Computed values

| crystal | system | functional | remark | result |
|---|---|---|---|---|
| CH<sub>3</sub>F* on Mo(110) | - | detailed balance with unit sticking on rev-vdW-DF2 | this method missed its lab check on binding energies | log10 of the desorption rate constant in s⁻¹ (200 °C) 11.6; log10 of the desorption rate constant in s⁻¹ (300 °C) 12.1; log10 of the desorption rate constant in s⁻¹ (400 °C) 12.3 |
| amorphous mixed oxide of indium, gallium and zinc in the atomic proportions 1:4:1 | In atom (neighbours O at 2.07, 2.08, 2.12, 2.20 and 2.31 Å; nearest metal Zn at 2.89 Å; 4.87 Å from the defect) at an O vacancy (charge +1; the missing O was bonded to 1 In and 2 Ga; nearest metals Ga at 1.7 Å, In at 2.2 Å, Ga at 2.7 Å, In at 3.4 Å and Ga at 3.4 Å) | DFT (r2SCAN) | not checked against measurements; a learned potential made the glass; this method's Ga and In couplings were 30 to 70% too small in two measured radicals; the isotropic part lacks core polarization; this form is never the stable one in HSE06 | isotropic ¹¹⁵In hyperfine coupling 88.0 MHz; principal ¹¹⁵In hyperfine value (smallest in size) 87.4 MHz; principal ¹¹⁵In hyperfine value (middle in size) 87.5 MHz; principal ¹¹⁵In hyperfine value (largest in size) 89.1 MHz |
| single Mo vacancy in suspended monolayer 2H-MoS<sub>2</sub> subjected to 2% equibiaxial tension | - | r²SCAN+rVV10 | such values missed their lab check | transition level above valence band (+1/0) -0.32 eV; transition level below conduction band (+1/0) 1.61 eV; transition level relative to the vacuum level (+1/0) -6.33 eV; transition level above valence band (0/-1) 0.66 eV; transition level below conduction band (0/-1) 0.63 eV; transition level relative to the vacuum level (0/-1) -5.35 eV |
| unsupported (011) nanosheet comprising 4 cationic layers of orthorhombic Pca21-HfO<sub>2</sub> | bulk P ∥ c, 1×2 cell, 1 × (O²⁻ addition at the +P face, O²⁻ removal at the −P face) per 74 Å² cell, ±P as cut | PBEsol on r²SCAN+rVV10 geometries | not checked against measurements | energy of the crystal that it was cut from relative to the bulk monoclinic (P21/c) phase 60.0 meV per cation |
| ScF3(100) at its fivefold site | 1.62 nm² cell | HSE06-D3(BJ)//r²SCAN+rVV10 | - | highest occupied level of the slab (relative to vacuum) -11.18 eV; lowest unoccupied level of the slab (relative to vacuum) -3.52 eV |
| bare W(110) | C atom (in C6H15NSi; bonded to 3 H and C; one of 3 alike) of reacted SiH3(NiPr2) (split into C6H16NSi (on W) and H (on W)), coverage 0.88 per nm² | r²SCAN ΔSCF on r²SCAN+rVV10 geometries | not checked against measurements; other products may be lower | initial-state part of the C 1s shift (relative to C bonded to 3 H and C in gaseous SiH3(NiPr2), after adding the adsorbate-free surface's work function) 1.31 eV |
| oxygen at the commensurate interface between Cu(111) and the Ta-terminated (0001) surface of trigonal Ta<sub>2</sub>N | one solute atom per 0.72 nm², with Ta<sub>2</sub>N strained -1.2% and -1.2% to fit a 13:9 surface-cell match at 13.9° rotation | RPBE | the same calculation in r2SCAN missed its lab check; an idealized interface, with no sites tried inside the Ta2N; the conductor would break within itself first | Rice-Wang change in the work of separation per solute atom (negative if embrittling) (solute on the Cu fracture surface) 0.69 eV |
| reaction AlH2(iPr-amd)* → AlH2* + iPr-amd* on Al/Co-terminated CoAl(110) | iPr-amd: N,N'-diisopropylacetamidinate | RPBE//rev-vdW-DF2 | only an estimate, as no saddle converged; further bonds break past the saddle | activation barrier from the adsorbed reactant 3.69 eV; energy of the transition state relative to the gas-phase reactant 1.15 eV |